optB88-vdW//r2SCAN+rVV10 predicts that MoO2Cl2 adsorbed on a full inhibitor layer of benzoic acid (bound by PhCOOH + OH* → C7H5O2* + H2O; 3.4 per nm²) on amorphous SiO2 film surface with an areal OH density of 4.1/nm² (1.45 nm² cell) (remark: not checked against measurements; one patch of a glass that a learned potential made; the slab has a lower form) has a molecular adsorption energy (negative if bound) of -0.57 eV.
rev-vdW-DF2//r2SCAN+rVV10 predicts that trimethylaluminium adsorbed on a full inhibitor layer of butanethiol (bound by BuSH → C4H9S* + ½ H2; 6.1 per nm²) on bare W(110) (1.48 nm² cell) (remark: not checked against measurements) has a molecular adsorption energy (negative if bound) of -0.28 eV.
rev-vdW-DF2//r2SCAN+rVV10 gives Si(NCO)4 adsorbed on a full inhibitor layer of (dimethylamino)trimethylsilane (bound by SiMe3(NMe2) → SiC5H14N* + ½ H2; 1.9 per nm²), less one molecule per cell, on bare (0001) face of ruthenium (1.57 nm² cell) (remark: not checked against measurements) a molecular adsorption energy (negative if bound) of -3.27 eV.
RPBE//r2SCAN+rVV10 predicts that (dimethylamino)dimethyl(3,3,3-trifluoropropyl)silane adsorbed on pristine (100) surface of TiN (1.16 nm² cell) (remark: not checked against measurements) has a molecular adsorption energy (negative if bound) of 0.89 eV.
optB88-vdW//r2SCAN+rVV10 predicts that tris(methylcyclopentadienyl)yttrium adsorbed on a full inhibitor layer of aniline (bound by aniline + OH* → C6H6N* + H2O; 4.2 per nm²), less one molecule per cell, on amorphous HfO2 film surface with an areal OH density of 6.7/nm² (1.19 nm² cell) (remark: not checked against measurements; one patch of a glass that a learned potential made) has a molecular adsorption energy (negative if bound) of -1.23 eV.
rev-vdW-DF2//r2SCAN+rVV10 gives H2O adsorbed on a full inhibitor layer of (dimethylamino)dimethyl(octyl)silane (bound by SiMe2(nOct)(NMe2) → SiC12H28N* + ½ H2; 1.3 per nm²) on bare (111) face of copper (1.48 nm² cell) (remark: r2SCAN+rVV10 missed its lab check on layers' densities and losses) a molecular adsorption energy (negative if bound) of -0.29 eV.